Within HSEsol, neutral O at an interstitial site in hexagonal B₄FeNb (space group P6/mmm) (simulation box of 24 atoms) is found to have a D(E) averaged from about 0.4 eV below to about 0.4 eV above EF of 0.190 states/eV per atom. Within DFT-HSE06, Ir replacing Co (site 5 of 7) in trigonal Co₇Cu₇Ru₂ (space group P3m1) (Ir doping level: 14.3%) is found to have a D(E) averaged from about 0.4 eV below to about 0.4 eV above EF of 0.405 states/eV per atom, a spin polarization near EF of -16.32 %, a total magnetization of the cell of 12.05 μB and a highest spin moment of any atom of 2.155 μB. A (100) film of IrCuZnGa (about 10 Å thick, with Ag for the outermost Cu) was studied in DFT-r2SCAN (remark: doubtful), where its D(E) averaged from about 0.2 eV below to about 0.2 eV above EF equals 0.375 states/eV per atom. Within DFT (LDA), the trigonal N₂SZr₂ (112̄0) surface (space group P3̄m1) (5.4 Å thick) is found to have an electron affinity χ of 3.6 eV. Within DFT-r2SCAN, the (101) surface of BaFe2Si2 (space group I4/mmm) (15.2 Å film) is found to have a work function of 3.6 eV. the orthorhombic MoNi₅Pt₆ (0 0 1) surface (space group Immm) (5.7 Å thick) was studied in PBEsol+DMFT, where its largest local d moment surviving at long times in the paramagnet equals 0.480 μB, its max. d-shell μ_inst equals 1.776 μB and its quasiparticle mass enhancement equals 1.749. Neutral B at an interstitial site in tetragonal Al₃Rh₂Ru (space group P4/mmm) (pure-element reservoirs, 24-atom supercell) was studied in optB86b-vdW (remark: doubtful: it includes the strain energy of another functional's geometry), where its energy of formation equals 2.3 eV. Within DD-RSH-CAM, Se replacing I in triclinic H₄INaO₂ (space group P1̄) (1/6 substitution) is found to have a calculated gap between the highest occupied and lowest unoccupied levels of 4.061 eV, a total magnetization of the cell of 1 μB and a highest spin moment of any atom of 0.543 μB. Within AM05, rhombohedral CN₄NbZr₄ (space group R3̄m) is found to have a D(E) averaged from about 0.4 eV below to about 0.4 eV above EF of 0.327 states/eV per atom. Within optB88-vdW, the orthorhombic Cu₂GaY₂ (1 1 0) surface (space group Cmmm) (11.6 Å thick) (remark: doubtful: it includes the strain energy of another functional's geometry) is found to have a surface energy σ of 1.6 J m⁻². Within DFT-r2SCAN, Zn replacing Cu in tetragonal AlCu₂GaS₄ (space group I4̄2m) (Zn doping level: 25%) is found to have an a-axis length of 5.388 Å, a c lattice constant of 10.56 Å, a mean dopant–neighbour distance over the 4 closest atoms of 2.339 Å and an atomic volume change ΔΩ/Ω0 of 3.981 %. Within DFT-HSE06, a neutral P-on-As antisite in monoclinic Al₃AsInP₃ (space group C2) (simulation box of 48 atoms) is found to have a calculated largest gap near EF of 1.659 eV and a calculated gap between the highest occupied and lowest unoccupied levels of 1.659 eV. Within DFT-r2SCAN, a neutral Sc vacancy defect in orthorhombic MnRh₆Sc (space group Pmmm) (simulation box of 32 atoms) is found to have an average nearest-neighbor outward relaxation at the defect site of -0.086 Å and a maximum host-atom displacement of 0.103 Å. Within PBE0, orthorhombic Hg₄MgSSe₃Te (space group C222₁) (remark: doubtful: it includes the strain energy of another functional's geometry) is found to have an enthalpy of mixing ΔH_mix from the I4̄m2 end members MgHg₄S₄Te and MgHg₄Se₄Te of -9.080 meV per atom. Ga substituting for Al in Heusler TiCo2Al (space group Fm-3m) (1 in 8) was studied in DFT-r2SCAN, where its a-axis length equals 5.798 Å, its mean dopant–neighbour distance over the 8 closest atoms equals 2.522 Å and its atomic volume change ΔΩ/Ω0 equals -0.049 %. the rhombohedral Al₃GaPSb₃ (112̄0) surface (space group R3m) (10.6 Å thick) was studied in DFT-HSE06, where its electron affinity χ equals 4.1 eV. Within DFT-HSE06, tetragonal Ag₃PdSb₄Sr₂ (space group P4̄m2) is found to have a ΔEf of -0.6 eV atom⁻¹. Within SCAN+rVV10, a neutral Si vacancy (site 7 of 10) in SnSi10C (space group Pm) (48-atom cell, from the pure elements) (remark: doubtful: it includes the strain energy of another functional's geometry) is found to have an energy of formation of 3.9 eV. Within DFT-HSE06, the (010) surface of Ag2In2GeO6 (space group C2/m) (9.5 Å film) is found to have an average nearest-neighbor distance ⟨dNN⟩ of 2.001 Å, a geometric slab thickness excluding atomic radii of 7.685 Å and a closest atom–atom distance of 1.870 Å. the tetragonal AlHf₄P (1 0 0) surface (space group I422) (13.1 Å thick) was studied in DFT (LDA), where its D(E) averaged from about 0.2 eV below to about 0.2 eV above EF equals 0.599 states/eV per atom. Within DFT (LDA), the (10-10) surface of Y3RuIn3Ge2 (space group P-62m) (12.5 Å film) is found to have a D(E) averaged from about 0.2 eV below to about 0.2 eV above EF of 0.589 states/eV per atom. A sheet of WSnS2Se2 (space group Cm) (2 layers) was studied in r2SCAN+rVV10 (remark: doubtful), where its work function equals 5.9 eV. A neutral Pd-on-Cu antisite in ScPdCuSn (space group F-43m) (32-atom cell) was studied in DFT-r2SCAN, where its D(E) averaged from about 0.4 eV below to about 0.4 eV above EF equals 0.364 states/eV per atom. Within HISS, monoclinic iridium diphosphide (space group P2₁/c) is found to have a calculated band gap Eg of 1.4 eV. When it is measured, the optical gap is 1.1 eV (300 K, direct).